Computed values

Formula, Space group, Case, Theory, Remark, Result
trigonal Sn₂Si₄C₅Ge, P3m1, -, r²SCAN, -, density of states within about 0.4 eV of the Fermi level 0.139 states/eV per atom
rhombohedral Li₈GeO₆, R3̄, "+1.6% (0001) biaxial strain, out-of-plane dimension fixed", PBEsol, -, "energy relative to the unstrained cell 2.677 meV/atom; mean in-plane stress, positive in tension 3.972 GPa"
rhombohedral SnPbCl₄, R3̄m, -, rev-vdW-DF2, -, mean electron mass 0.67 electron masses
tetragonal Ni₃PdFe₃Mn, P4mm, -, PBE, -, theoretical band gap 0.00 eV
V3Cr2Ga6, Pmmn, -, PBE, -, largest spin moment on one atom 1.070 μB
orthorhombic PdAg₄, Ccce, -, PBEsol, -, density of states within about 0.2 eV of the Fermi level 0.292 states/eV per atom
rhombohedral InBSb₂, R3m, under 2 GPa pressure, r²SCAN, doubtful, density of states within about 0.2 eV of the Fermi level 0.384 states/eV per atom
rhombohedral LaCsTe₂, R3̄m, -, LDA, -, volume 40.7 Å³ per atom